| crystal | symmetry | functional | result |
|---|---|---|---|
| Zr8NbBi2 intermetallic | C2/m, #12 | r²SCAN | DOS at E_F with SOC 0.84 per eV per atom |
| La2ScIr4Sb3 | P-4m2 | r²SCAN | mean Bader basin volume V_Bader of La 21.7 Å^3; mean Bader basin volume V_Bader of Sc 11.0 Å^3; mean Bader basin volume V_Bader of Ir 24.5 Å^3; mean Bader basin volume V_Bader of Sb 20.9 Å^3 |
| SrPtO3 | P63mc | r2SCAN with spin–orbit coupling | energy separation of the spin-split valence bands 0.00 meV; conduction-band spin splitting 0.00 meV |
| potassium strontium tantalum phosphide K5SrTaP4 | Cc, #9 | r2SCAN+rVV10 | mean atoms-in-molecules (AIM) charge on K 0.75 e; mean atoms-in-molecules (AIM) charge on Sr 1.44 e; mean atoms-in-molecules (AIM) charge on Ta 1.54 e; mean atoms-in-molecules (AIM) charge on P -1.68 e |